First-principles data

## Hg2MgCd5Te8 (Pm)
GGA-PBEsol results
remark: doubtful: the gap is so narrow that the bands may be inverted
CBM effective mass: 0.03 m_0

## CaIn2Te2S2 (C2)
HSE results
remark: doubtful: the cell and its end members may not have kept one structure
mixing energy relative to CaIn2Te4 and CaIn2S4 in the I422 structure: 31.39 meV per atom